DFT results

Crystal; System; Method; Result
the gas-phase abstraction MoH2Cp2 + OH → MoHCp2 + H2O; -; ωB97X-D3(BJ); "Mo Hirshfeld charge (first product) 0.36 e; newly formed O–H bond distance in product 2 0.96 Å; Mayer's bond order for the new oxygen-hydrogen bond in the second-listed product 1.00; Hirshfeld partial charge q(O) in the second product -0.33 e"
the gas-phase abstraction MoO2(acac)2 + H → MoO2(CH3C(O)CHC(CH2)O)(acac) + H2; acac: acetylacetonate; ωB97X-D3(BJ); "Mo Hirshfeld charge (first product) 0.92 e; new H-H bond length (product 2) 0.76 Å; Mayer bond index for the second product's new H-H bond 1.00"